AM05 run on monoclinic Y₄N₂Te₃ in C2/m, (010) surface plane, 8.1 Å film (remark: doubtful: it includes the strain energy of another functional's geometry) finished: surface energy per unit area = 0.83 J/m2
WC run on rhombohedral Ge₂Te₃ in R3̄m, (112̄0) surface plane, 4.1 Å film (remark: doubtful: it includes the strain energy of another functional's geometry) finished: surface energy per unit area = 0.31 J/m2
PBEsol run on monoclinic Ru₂Si in C2/m, (100) surface plane, 9.7 Å film finished: surface energy per unit area = 3.04 J/m2
r2SCAN+SOC run on orthorhombic Mo₂C (molybdenum hemicarbide) in Pnnm, (010) surface plane, 5.2 Å film (remark: doubtful: it includes the strain energy of another functional's geometry) finished: surface energy per unit area = 3.12 J/m2
revTPSS run on Pb4SnS3Se2 in Imm2, (010) surface, 11.9 Å film (remark: doubtful: it includes the strain energy of another functional's geometry) finished: surface energy per unit area = 0.15 J/m2
r2SCAN run on orthorhombic SrPtCuAl₅ in Imm2, (010) surface plane, 14.6 Å film finished: surface energy per unit area = 1.31 J/m2
PET-OMat-S (machine-learned potential) run on orthorhombic Au₃In₂Sb in Cmcm, (010) surface plane, 11.1 Å film finished: surface energy per unit area = 0.46 J/m2
SevenNet-l3i5 (machine-learned potential) run on hexagonal YbAuSb in P6₃mc, (101̄0) surface plane, 12.1 Å film finished: surface energy per unit area = 0.65 J/m2
BLYP run on orthorhombic RbHS (rubidium hydrogen sulfide) in Cmcm, (100) surface plane, 9.8 Å film (remark: doubtful: it includes the strain energy of another functional's geometry) finished: surface energy per unit area = 0.10 J/m2
r2SCAN+SOC run on tetragonal Ir₃ZnGa₂ in P4/mmm, (110) surface plane, 6.4 Å film (remark: doubtful: it includes the strain energy of another functional's geometry) finished: surface energy per unit area = 1.82 J/m2
HSE06 run on monoclinic Zr₂CoGe₂ in C2/m, (010) surface plane, 7.9 Å film (remark: doubtful: it includes the strain energy of another functional's geometry) finished: surface energy per unit area = 2.28 J/m2
PBEsol run on tetragonal ordered Hf₀.₅Zr₀.₅Ga in I4₁md, (110) surface plane, 5.4 Å film finished: surface energy per unit area = 1.74 J/m2
MACE-MPA-0 (machine-learned potential) run on tetragonal YSc₂ZrSb₂ in I4mm, (100) surface plane, 8.3 Å film finished: surface energy per unit area = 0.98 J/m2
SOGGA run on tetragonal Hf₅TaFe₄ in P4/mmm, (110) surface plane, 8.8 Å film (remark: doubtful: it includes the strain energy of another functional's geometry) finished: surface energy per unit area = 2.47 J/m2
SCAN+rVV10 run on tetragonal BeCu₂Br₄ in I4̄2m, (100) surface plane, 11.2 Å film (remark: doubtful: it includes the strain energy of another functional's geometry) finished: surface energy per unit area = 0.23 J/m2
HSE06 run on tetragonal YScGa in P4/nmm, (100) surface plane, 12.7 Å film (remark: doubtful: it includes the strain energy of another functional's geometry) finished: surface energy per unit area = 1.29 J/m2
LDA run on orthorhombic Ba₆Au₂Al in Fmmm, (100) surface plane, 5.7 Å film (remark: doubtful: it includes the strain energy of another functional's geometry) finished: surface energy per unit area = 0.65 J/m2
r2SCAN+SOC run on tetragonal IrRh₃ in I4/mmm, (100) surface plane, 7.6 Å film finished: surface energy per unit area = 2.83 J/m2
MACE-MPA-0 (machine-learned potential) run on tetragonal Hf₂Zr₂NbN₅ in I4mm, (110) surface plane, 4.5 Å film finished: surface energy per unit area = 1.32 J/m2
PET-OMAD-S (machine-learned potential) run on trigonal In₃GaPAs₃ in P3m1, (112̄0) surface plane, 10.5 Å film finished: surface energy per unit area = 0.51 J/m2
r2SCAN run on orthorhombic Rh₂Sn in Pnma, (110) surface plane, 10.0 Å film finished: surface energy per unit area = 1.73 J/m2
HSE06 run on orthorhombic Cd₂Zn₃S₄Se in Imm2, (100) surface plane, 3.9 Å film finished: surface energy per unit area = 0.31 J/m2
LDA run on hexagonal Hf₄AuGeN₂ in P6̄m2, (112̄0) surface plane, 4.8 Å film (remark: doubtful: it includes the strain energy of another functional's geometry) finished: surface energy per unit area = 2.30 J/m2
HSE06 run on orthorhombic Ca₃Mg₂In₃ in Immm, (010) surface plane, 7.4 Å film (remark: doubtful: it includes the strain energy of another functional's geometry) finished: surface energy per unit area = 0.64 J/m2